Computed values

(101)-oriented alpha-cristobalite SiO2 with 4.9 Q3 Si-OH surface sites per nm², loss peak (mostly the bend of OH bonded to Hf and Si) in the infrared difference spectrum (after less before, reacting groups only, field normal to the surface, 20 cm-1 line width) of the step O-HfBr3* + NH3 → O-HfBr2(NH2)* + HBr (earlier: HfBr4 binds at O-H and loses Br as HBr), computational cell 1.6 nm² in area by r2SCAN+rVV10 (remark: such values missed their lab check in r2SCAN+rVV10; the product may have lower forms) => harmonic wavenumber 1146 cm-1